Simulation summary

MgO in Fm-3m, Be on Mg's site / r²SCAN / unpaired electrons (charge +1) 1 / unpaired electrons (charge 0) 0.0
interstitial O in amorphous In-Ga oxide (In:Ga = 1:1), charge -1, with O bonded to Ga at 1.99 Å, In at 2.11 Å, In at 2.12 Å, In at 2.32 Å / r²SCAN (remark: a learned potential made the glass) / Bader charge of that O -1.30 e
surface reaction HI_ads → H_ads + I_ads on the Si termination of IrSi(011) (cell parameters b < a < c) / rev-vdW-DF2 (remark: not checked against measurements) / reaction energy (each species adsorbed separately) -1.36 eV
(Al,Ga):Hf0.5Zr0.5O2, tetragonal P42/nmc, 3.12% Al plus 3.12% Ga cation-site substitution with compensating vacancies on 1.56% of O sites, fully relaxed, single Hf15Zr15AlGaO63 SQS / r2SCAN+rVV10 (remark: not checked against measurements) / shortest edge of the pseudocubic cell 5.054 Å / middle edge of the pseudocubic cell 5.057 Å / longest edge of the pseudocubic cell 5.184 Å
Ti2CN in I41/amd, aluminum interstitial migration, ordered alloy / HSE06 on r2SCAN geometries (remark: not checked against measurements; a hybrid on so coarse a k-mesh is unreliable in a metal) / migration barrier (along [100]) 1.24 eV
reaction Ni(cyclo[C(CHCH3)CHCHCHCH])(EtCp)* → Ni(EtCp)* + cyclo[C(CHCH3)CHCHCHCH]* on Ni(111) / rev-vdW-DF2 (remark: this method puts whole depositions too far uphill) / reaction energy (each species adsorbed separately) -0.31 eV
Ru/o-ZrO2/Ru stack in short circuit ((001)-oriented Pca2_1 film, (0001)-oriented metal), 8-cation-layer monodomain film, sharp interfaces, hcp Ru electrodes strained to the film lattice, P referenced to cubic fluorite / PBEsol on r2SCAN+rVV10 geometries (remark: the same calculation in r2SCAN+rVV10 missed its lab check; the electrode is strained by up to 5.5%; includes any change in the interface's bonding) / change in the electron barrier on polarization switching (pointing away from the electrode minus toward it) -0.17 eV
CHC overlayer on Ru(10-15), supercell area of 1.35 nm² / optB88-vdW//rev-vdW-DF2 / mean formation energy per adsorbate (8.9 per nm², against CH4(g) and H2(g)) 2.25 eV
the gas-phase dissociative electron attachment e⁻ + RhCp(C4H6) → Rh(C4H6)⁻ + Cp, ligand: butadiene / PBE0-D3(BJ)//ωB97X-D3(BJ) (remark: not checked against measurements; a ground state's spin is unsure) / thermochemical threshold energy at 0 K 3.92 eV
2H-WS2 in P63/mmc, point defect P_i / r2SCAN+rVV10 / Bader charge of the P atom (defect charge -1) 0.30 e
amorphous In-Ga-Zn-O (In:Ga:Zn = 5:1:3), In atom (with a share of the trapped electrons; neighbours O at 2.16, 2.21, 2.33, 2.34 and 2.46 Å; nearest metal In at 2.84 Å; 3.48 Å from the defect) at interstitial H (charge -1; as a hydroxyl; nearest metals Zn at 2.5 Å, Zn at 2.6 Å, Zn at 2.6 Å, In at 2.9 Å and In at 2.9 Å) / HSE06 ΔSCF on r2SCAN geometries (remark: not checked against measurements; a learned potential made the glass; metals trap two of the electrons, and in HSE06 such forms are almost never as stable as charge +1; includes a lasting rearrangement of the glass; without the cell's charged background, about 0.2 eV higher per unit of positive charge) / core-level In 3d binding-energy shift (relative to its element's mean in the defect-free film) -0.12 eV
O vacancy with added F near the interface of Al2O3 on Al0.25Ga0.75N(0001), 0.8 Å deep in a-Al2O3 on Ga-face Al0.25Ga0.75N (0001), interface 1 / r²SCAN (remark: one site in one model; a nearby site is lower; a lower state of another sort isn't counted; a lower structure may be missing; not checked against measurements) / passivation reaction energy (negative if exothermic) exchanging atoms with F2 molecules (Fermi level at mid-gap of Al0.25Ga0.75N) -5.50 eV / passivation reaction energy (negative if exothermic) from HF, releasing 1/2 H2 (Fermi level at mid-gap of Al0.25Ga0.75N) -2.69 eV
amorphous In-Ga-Zn-O (In:Ga:Zn = 1:1:2), Zn atom (bonded to 4 O; 3.62 Å from the defect) at interstitial H (charge -1; as H on metal; nearest metals Zn at 1.8 Å, In at 1.9 Å, Zn at 2.9 Å, Ga at 3.0 Å and Zn at 3.2 Å) / HSE06 on r2SCAN geometries (remark: such values missed their lab check; a learned potential made the glass; usually not the lowest form at this charge) / quadrupole coupling C_Q of ⁶⁷Zn 27.7 MHz
organosilicate glass (SiCOH) with one methyl group to three Si (modelled as Si30C10O55H30), one triplet O2 molecule, at one cell's bottleneck, in a ring of 11 Si and 11 O atoms, centred 1.31 Å from the nearest atom of the undisturbed glass, closest contact O to H 2.35 Å / PBE0-D3(BJ) on r2SCAN+rVV10 geometries (remark: not checked against measurements; the glass is a bond-switching model; the search can miss sites where the gas takes an electron or reacts) / barrier to permeation (highest point of the easiest path through the glass, relative to the free gas) 0.44 eV / barrier to diffusion (highest point of the easiest path through the glass, relative to the lowest site) 0.63 eV
boron and lutetium co-doped AlN, rocksalt phase, at 8.33% and 8.33% of the cation sites, respectively, fully relaxed, single Al40B4Lu4N48 SQS / GGA-PBEsol (remark: not checked against measurements) / lattice constant a 4.133 Å
amorphous SiO2 with 4.1 OH per nm², B atom (bonded to 3 Cl, and to O of the surface) of intact adsorbed BCl3, coverage 0.69 per nm² / r2SCAN+rVV10 (remark: one small patch, and a learned potential made the glass; the surface is metastable, as it has a lower form) / shortest bond length B-Cl 1.81 Å / longest bond length B-Cl 1.89 Å / bond length B-O (to the surface) 1.53 Å / height above the adsorbate-free surface's top heavy atom 1.3 Å
hexagonal MoSi2, point defect Br_Si / r²SCAN (remark: this charge state isn't settled) / distance from the Br atom to its nearest neighbour, Mo (charge +1) 2.51 Å / displacement of the Br atom from the lattice site (charge +1) 0.12 Å / distance from the Br atom to its nearest neighbour, Mo (charge -1) 2.50 Å / displacement of the Br atom from the lattice site (charge -1) 0.17 Å / distance from the Br atom to its nearest neighbour, Mo (charge -3) 2.61 Å / displacement of the Br atom from the lattice site (charge -3) 0.13 Å
amorphous In-Ga-Zn-O (In:Ga:Zn = 1:3:2), O atom (of a hydroxyl; neighbours Zn at 2.04 Å (which has 4 O), In at 2.19 Å (6 O), In at 2.33 Å (5 O); H at 0.986 Å; 0.99 Å from the defect) at interstitial H (charge -1; as a hydroxyl; nearest metals Zn at 2.5 Å, In at 2.7 Å, Ga at 2.8 Å, In at 2.8 Å and In at 3.0 Å) / r²SCAN (remark: such values missed their lab check; a learned potential made the glass; metals trap two of the electrons, and in HSE06 such forms are almost never as stable as charge +1; includes a lasting rearrangement of the glass) / quadrupole coupling C_Q of ¹⁷O -5.45 MHz / field-gradient asymmetry η 0.15
reaction AlH(N(CH3)3)* → Al(N(CH3)3)* + H* on Al-terminated γ-TiAl(110) / harmonic transition-state theory on RPBE//rev-vdW-DF2 / log10 of the forward rate constant in s⁻¹ (200 °C) 10.4 / log10 of the forward rate constant in s⁻¹ (300 °C) 10.9 / log10 of the forward rate constant in s⁻¹ (400 °C) 11.3 / log10 of the backward rate constant in s⁻¹ (300 °C, per site at unit coverages) 8.3
unsupported ultrathin film of alpha-phase Ga2O3 (corundum, R-3c) consisting of 6 cation layers parallel to (11-20), indexing cell 5.0 Å × 5.0 Å × 13.4 Å, H2O uptake of 4 per 39 Å² per side / PBEsol on r2SCAN+rVV10 geometries (remark: not checked against measurements) / energy relative to the bulk β (C2/m) phase and free H2O at 0 K -88.8 meV per cation / energy of the crystal that it was cut from relative to the bulk β (C2/m) phase 24.7 meV per cation
Ir in Fm-3m, isolated [111] wire in vacuum, 0.44 nm in diameter,, 7 atoms in one repeat length / r²SCAN (remark: magnetic here, unlike the bulk, perhaps spuriously) / mean change in bond length on relaxing from the ideal cut -4.4 % / largest distance between nuclei across the wire 3.0 Å
Hf(HO2)(O2)(OH)3(H2O)²⁻ ion in water solution, pentagonal bipyramidal, singlet, ligand bound by 3 O, protonated at O; ligand, in any protonation state: peroxide / B3LYP-D4/C-PCM with 12 explicit outer waters / mean bond length from Hf to the ligand's O 2.136 Å / mean bond length from Hf to hydroxide 2.118 Å / mean bond length from Hf to water 2.366 Å / number of hydrogen bonds donated to the outer waters 4 / number of hydrogen bonds accepted from the outer waters 11
InGaZnO4 in a low-density amorphous state at 5.53 g/cm³, Ga atom (bonded to 5 O; 3.90 Å from the defect) at interstitial H (charge -1; as a hydroxyl; nearest metals In at 2.5 Å, In at 2.7 Å, Ga at 2.9 Å, In at 3.0 Å and Ga at 3.0 Å) / r²SCAN (remark: such values missed their lab check; a learned potential made the glass; it may ionize in a larger cell; metals trap two of the electrons, and in HSE06 such forms are almost never as stable as charge +1) / quadrupole coupling C_Q of ⁷¹Ga -11.5 MHz / field-gradient asymmetry η 0.59
bare (111) face of platinum, reaction MoCp2H2 → C10H11Mo* + H* (by C-H scission; MoCp2H2 = bis(cyclopentadienyl)dihydridomolybdenum), cell footprint 1.07 nm², gas pressure set to 10 Pa / transition-state theory on r2SCAN+rVV10 (remark: this method missed its lab check on sticking probabilities; its electronic state is in doubt; with estimated vibrations) / log10 of the reverse rate constant in s⁻¹ (250 °C) 1.6 / log10 of the reaction probability per collision (250 °C) 0.0
solid W(C5H15N2Si)(NtBu)2Br (C5H15N2Si has SMILES CN(C)[N-][Si](C)(C)C), molecular crystal, SG P21/c, 4 f.u./primitive cell, disordered structure treated as ordered / PBE0-D4//rev-vdW-DF2 (remark: the same calculation in rev-vdW-DF2 missed its lab check on differences between like compounds) / static sublimation energy (no vibrations) 105.4 kJ/mol / sublimation enthalpy at 298 K (estimated as the static energy minus 2RT) 100.5 kJ/mol / D4 dispersion part of the static sublimation energy 112.4 kJ/mol
a free-standing (011) film of 12 cation layers cut from polar orthorhombic (Pca21) HfO2, polar axis c, with 1 × (OH⁻ added on the positive face and H⁺ added on the negative face) per 37 Å² cell / r2SCAN+rVV10 (remark: the same calculation in HSE06 missed its lab check; sensitive to the arrangement of H; the k-mesh can miss a band edge) / ionisation energy (from the bulk band edge, polarization's positive face) 7.58 eV / ionisation energy (from the bulk band edge, polarization's negative face) 6.09 eV
SiO2 on the (110) surface of Si0.75Ge0.25 constrained in plane to the silicon lattice, interstitial H (charge +1; 7.8 Å into the Si0.75Ge0.25 from the interface; nearest its centre are H at 0.0 Å, Si at 1.6 Å and Si at 1.6 Å) in a stack / PBEsol on HSE06 geometries (remark: atoms' shifts narrowly missed their lab check; one small model of the interface) / initial-state Si 2p binding-energy shift caused by the defect (one atom 3.6 Å from the defect's centre) 0.28 eV / initial-state Ge 2p binding-energy shift caused by the defect (one atom 3.7 Å from the defect's centre) 0.27 eV / initial-state Si 2p binding-energy shift caused by the defect (mean over 2 atoms 3.7 Å from the defect's centre) 0.28 eV / initial-state Si 2p binding-energy shift caused by the defect (mean over 2 atoms 4.0 Å from the defect's centre) 0.27 eV / initial-state Si 2p binding-energy shift caused by the defect (mean over 2 atoms 4.1 Å from the defect's centre) 0.27 eV
Ir_Mo point defect in suspended monolayer 2H-MoTe2 / HSE06 (remark: a hybrid suits the metal reservoir poorly; a lower bound, as the guest's own compounds aren't counted; not checked against measurements) / formation energy when neutral (Mo-rich, with Ir from fcc Ir) 1.39 eV / formation energy when neutral (Te-rich, with Ir from fcc Ir) 0.39 eV
V_O near the SiO2/Si(111) interface, d = 5.6 Å from interface 2 into a-SiO2, local coordination 2 × Si / HISS (remark: one site in one model; a metastable level in HSE06; the same calculation in HSE06 missed its lab check) / transition level above valence band of Si (+2/+1) 0.04 eV
adsorbed HBr on the NH-terminated TiN(111) surface, with NH groups occupying all of the next N positions, 1.08 intact molecules per nm² / RPA@PBEsol//r2SCAN+rVV10 (remark: not checked against measurements; an idealized termination; at best metastable, as a reacted form is lower in r2SCAN+rVV10) / adsorption energy (negative if bound) -0.27 eV
one Ta atom on free-standing monolayer 1H-NbS2 with two S vacancies, one in each face and as close as they can be, at the transition state for passing through / rev-vdW-DF2 / deformation energy of the sheet 2.61 eV
gaseous AsEt, name: ethylarsenic / r2SCAN-D4//ωB97X-D3(BJ) (remark: not checked against measurements) / vertical ionization energy 8.66 eV / vertical electron affinity 0.72 eV / adiabatic electron affinity 0.79 eV / anion vertical detachment energy 0.77 eV